{"compound": "FeK₂O₆Ti", "space_group": "P4mm", "system": "neutral Vac_O (next to 1 Ti), 40-atom host supercell", "method": "PBEsol+DMFT", "largest lasting moment of a d shell in the paramagnet [μB]": 3.823, "largest instantaneous moment of a d shell [μB]": 3.955}
{"compound": "BiO₂Sb₃Sr₈", "space_group": "Amm2", "method": "MS-PBEl", "hole mass (harmonic mean over directions) [m_e]": 0.294}